DFT results

## reactant adduct of the vapor-phase abstraction step In(CH$_{3}$)$_{3}$ + CH$_{3}$ → In(CH$_{2}$)(CH$_{3}$)$_{2}$ + CH$_{4}$, doublet
ωB97X-D3(BJ) results
entropy at 298 K and 1 bar relative to the separated reactants: -118.8 J/(mol K)
In-C distance (additional bond between the two reactants): 2.76 Å
In-C Mayer bond order (additional bond between the two reactants): 0.26
total Hirshfeld charge on the first reactant's atoms: -0.13 e
net spin population on the first reactant's atoms: 0.14

## product adduct of the vapor-phase abstraction step RuCl4 + H → RuCl3 + HCl, doublet
ωB97X-D3(BJ) results
remark: a ground state's spin is unsure; spin-contaminated
entropy at 298 K and 1 bar relative to the separated reactants: -68.1 J/(mol K)

## the reactant complex of the gas-phase protolysis RuOF4 + N2H4 → RuO(NH2NH)F3 + HF, singlet
ωB97X-D3(BJ) results
remark: spin-contaminated
entropy at 298 K and 1 bar relative to the separated reactants: -149.7 J/(mol K)
total Hirshfeld charge on the first reactant's atoms: -0.22 e

## the reactant complex of the gas-phase oxidative addition Ru(CH3)Cp(CO) + Si2H6 → Ru(SiH3)2(CH3)Cp(CO), singlet
ωB97X-D3(BJ) results
entropy at 298 K and 1 bar relative to the separated reactants: -183.8 J/(mol K)
Ru-H distance (additional bond between the two reactants): 1.60 Å
Ru-H Mayer bond order (additional bond between the two reactants): 0.62
total Hirshfeld charge on the first reactant's atoms: 0.17 e

## entrance complex for the RuOF$_{3}$ + HF abstraction channel of the gas-phase H + RuOF$_{4}$ reaction, doublet
ωB97X-D3(BJ) results
entropy at 298 K and 1 bar relative to the separated reactants: -43.1 J/(mol K)
total Hirshfeld charge on the first reactant's atoms: -0.01 e
net spin population on the first reactant's atoms: 0.01

## reactant adduct in the vapor-phase ligand-exchange step MoCl$_{4}$ + SiH$_{2}$Cl$_{2}$ → MoHCl$_{3}$ + SiHCl$_{3}$, triplet
ωB97X-D3(BJ) results
entropy at 298 K and 1 bar relative to the separated reactants: -149.0 J/(mol K)
Mo-Cl distance (additional bond between the two reactants): 2.71 Å
Mo-Cl Mayer bond order (additional bond between the two reactants): 0.34
total Hirshfeld charge on the first reactant's atoms: -0.12 e
net spin population on the first reactant's atoms: 1.98

## product complex of the gas-phase ligand exchange Ti(N(CH3)2)4 + AlCl3 → Ti(N(CH3)2)3Cl + Al(N(CH3)2)Cl2, singlet
ωB97X-D3(BJ) results
entropy at 298 K and 1 bar relative to the separated reactants: -225.3 J/(mol K)
N-Al distance (additional bond between the two reactants): 1.91 Å
N-Al Mayer bond order (additional bond between the two reactants): 0.67
total Hirshfeld charge on the first reactant's atoms: 0.28 e

## product complex of the gas-phase reaction Al(CH3CH(CH3)O)(CH3)2 + SiH3OH → Al(OSiH3)(CH3)2 + CH3CH(CH3)OH, singlet; second reactant: a molecular model of a lone silanol, in its smallest model; surface modeled: silica
ωB97X-D3(BJ) results
entropy at 298 K and 1 bar relative to the separated reactants: -169.2 J/(mol K)
total Hirshfeld charge on the first reactant's atoms: 0.15 e

## reactant adduct in the vapor-phase ligand-exchange step Rh(CH$_{2}$CHCH$_{2}$)(CO)$_{2}$ + Si$_{2}$H$_{6}$ → RhH(CO)$_{2}$ + CH$_{2}$CHCH$_{2}$SiH$_{2}$SiH$_{3}$, singlet
ωB97X-D3(BJ) results
entropy at 298 K and 1 bar relative to the separated reactants: -172.7 J/(mol K)
Rh-Si distance (shorter additional bond between the two reactants): 2.36 Å
Rh-Si Mayer bond order (shorter additional bond between the two reactants): 0.78
Rh-Si distance (longer additional bond between the two reactants): 2.39 Å
Rh-Si Mayer bond order (longer additional bond between the two reactants): 0.78
total Hirshfeld charge on the first reactant's atoms: 0.26 e

## the reactant complex of the gas-phase reaction Mo(cyclo[CH2CHCHCHCHCHCH])(CO)2 + SiF(OH)(OSiH3)2 → MoH(cyclo[CH2CHCHCHCHCHCH])(OSiF(OSiH3)2)(CO)2, singlet; second reactant: a molecular model of a silanol beside a fluoride; surface modeled: silica
ωB97X-D3(BJ) results
entropy at 298 K and 1 bar relative to the separated reactants: -223.2 J/(mol K)
total Hirshfeld charge on the first reactant's atoms: -0.07 e

## the product complex of the gas-phase silylation Al(C2H5)3 + Si2H6 → Al(C2H5)2(SiH3) + SiH3CH2CH3, singlet
ωB97X-D3(BJ) results
entropy at 298 K and 1 bar relative to the separated reactants: -155.7 J/(mol K)
Al-Si distance (additional bond between the two reactants): 3.10 Å
Al-Si Mayer bond order (additional bond between the two reactants): 0.16
Al-H distance (additional bond between the two reactants): 1.96 Å
Al-H Mayer bond order (additional bond between the two reactants): 0.20
total Hirshfeld charge on the first reactant's atoms: -0.01 e

## reactant complex of the gas-phase oxidative addition Ru(C2H5)Cp(CO) + NH3 → RuH(C2H5)(NH2)Cp(CO), singlet
ωB97X-D3(BJ) results
entropy at 298 K and 1 bar relative to the separated reactants: -139.7 J/(mol K)
total Hirshfeld charge on the first reactant's atoms: -0.23 e

## gas-phase association complex of WCl$_{5}$ and SiF(OH)(OSiH$_{3}$)$_{2}$ preceding formation of W(OSiF(OSiH$_{3}$)$_{2}$)Cl$_{4}$ with loss of HCl, doublet; second reactant: a molecular model of a silanol beside a fluoride; surface modeled: silica
ωB97X-D3(BJ) results
entropy at 298 K and 1 bar relative to the separated reactants: -213.2 J/(mol K)
total Hirshfeld charge on the first reactant's atoms: -0.08 e
net spin population on the first reactant's atoms: 0.98

## intermediate of the gas-phase oxidative addition MoCp(CO)(NO) + CH4 → MoH(CH3)Cp(CO)(NO), singlet, with both the old and the new bonds
ωB97X-D3(BJ) (ωB97X-V for some structures) results
entropy at 298 K and 1 bar relative to the separated reactants: -124.1 J/(mol K)

## reactant-side complex (gas-phase insertion, NbBr$_{5}$ + SiF$_{2}$ → Nb(SiBrF$_{2}$)Br$_{4}$), singlet
ωB97X-D3(BJ) results
entropy at 298 K and 1 bar relative to the separated reactants: -157.5 J/(mol K)
Nb-F distance (additional bond between the two reactants): 2.24 Å
Nb-F Mayer bond order (additional bond between the two reactants): 0.27
total Hirshfeld charge on the first reactant's atoms: 0.09 e

## the reactant complex of the gas-phase oxidative addition Ru(chd)(CO)2 + Si2H6 → Ru(SiH3)2(chd)(CO)2, singlet; chd: 1,3-cyclohexadiene
ωB97X-D3(BJ) results
entropy at 298 K and 1 bar relative to the separated reactants: -175.1 J/(mol K)
Ru-H distance (additional bond between the two reactants): 1.65 Å
Ru-H Mayer bond order (additional bond between the two reactants): 0.54
total Hirshfeld charge on the first reactant's atoms: 0.18 e

## the product complex of the gas-phase abstraction TiF4 + SiH3 → TiF3 + SiH3F, doublet
ωB97X-D3(BJ) results
entropy at 298 K and 1 bar relative to the separated reactants: -120.6 J/(mol K)
total Hirshfeld charge on the first reactant's atoms: -0.27 e
net spin population on the first reactant's atoms: 0.99

## the product complex of the gas-phase protolysis Rh(CH2CHCH2)3 + CH3CH(CH3)OH → Rh(CH3CH(CH3)O)(CH2CHCH2)2 + CH3CHCH2, singlet
ωB97X-D3(BJ) results
entropy at 298 K and 1 bar relative to the separated reactants: -183.0 J/(mol K)
total Hirshfeld charge on the first reactant's atoms: 0.31 e

## product complex for the gas-phase ligand-exchange reaction AlH(CH$_{3}$)$_{2}$ + Al(C$_{2}$H$_{5}$)$_{3}$ → Al(C$_{2}$H$_{5}$)(CH$_{3}$)$_{2}$ + AlH(C$_{2}$H$_{5}$)$_{2}$, singlet
ωB97X-D3(BJ) results
entropy at 298 K and 1 bar relative to the separated reactants: -193.8 J/(mol K)
Al-Al distance (additional bond between the two reactants): 2.57 Å
Al-Al Mayer bond order (additional bond between the two reactants): 0.26
C-Al distance (additional bond between the two reactants): 2.13 Å
C-Al Mayer bond order (additional bond between the two reactants): 0.60
total Hirshfeld charge on the first reactant's atoms: 0.10 e

## the product complex of the gas-phase silylation SiH3N(CH3)2 + SiHCl3 → SiH3SiCl3 + HN(CH3)2, singlet
ωB97X-D3(BJ) results
entropy at 298 K and 1 bar relative to the separated reactants: -162.8 J/(mol K)
total Hirshfeld charge on the first reactant's atoms: -0.03 e

## product complex of the gas-phase reaction Hf(N(CH3)2)3Cp + HOSiH2OSiH2OH → Hf(OSiH2OSiH2OH)(N(CH3)2)3 + CpH, singlet; second reactant: a molecular model of a pair of neighbouring silanols; surface modeled: silica
ωB97X-D3(BJ) results
entropy at 298 K and 1 bar relative to the separated reactants: -199.5 J/(mol K)
Hf-O distance (additional bond between the two reactants): 2.41 Å
Hf-O Mayer bond order (additional bond between the two reactants): 0.27
total Hirshfeld charge on the first reactant's atoms: 0.18 e

## the reactant complex of the gas-phase reaction HfCpCl3 + Si(NH2)(OSiH3)3 → Hf(NH2)CpCl2 + SiCl(OSiH3)3, singlet; second reactant: a molecular model of an amino group on oxide; surface modeled: silicon oxynitride
ωB97X-D3(BJ) results
entropy at 298 K and 1 bar relative to the separated reactants: -268.9 J/(mol K)
Hf-O distance (additional bond between the two reactants): 2.37 Å
Hf-O Mayer bond order (additional bond between the two reactants): 0.24
total Hirshfeld charge on the first reactant's atoms: -0.16 e

## the reactant complex of the gas-phase oxidative addition PtCl2(CO) + NH3 → PtH(NH2)Cl2(CO), singlet
ωB97X-D3(BJ) results
entropy at 298 K and 1 bar relative to the separated reactants: -146.6 J/(mol K)
total Hirshfeld charge on the first reactant's atoms: -0.30 e

## intermediate of the gas-phase reaction HfCp2Cl2 + HOSiH2OSiH2OH → Hf(OSiH2OSiH2OH)CpCl2 + CpH, singlet, whose only reacting bonds are the old H-O and the new Hf-O and the new H-C; path: direct proton transfer from the second OH; second reactant: a molecular model of a pair of neighbouring silanols; surface modeled: silica
ωB97X-D3(BJ) results
entropy at 298 K and 1 bar relative to the separated reactants: -196.6 J/(mol K)
Hf-O distance (additional bond between the two reactants): 1.98 Å
Hf-O Mayer bond order (additional bond between the two reactants): 0.93
total Hirshfeld charge on the first reactant's atoms: 0.12 e